First-principles data

Q: What does DD-PBE0 on HSE06 geometries give for Ir on Si's site in 4H-SiC (space group P63mc) (4H polytype, charge -2, spin 3/2, on the hexagonal site of Si, about C3v symmetry, nucleus: Ir with 4 C at 2.06 to 2.08 Å, part of the defect and with the most spin) (remark: transition-metal guests' couplings missed their lab check; the orbital term is left out, and may be large; the isotropic part lacks core polarization)?
A: The anisotropic ¹⁹³Ir hyperfine constant b (A∥ = a + 2b) is -0.71 MHz.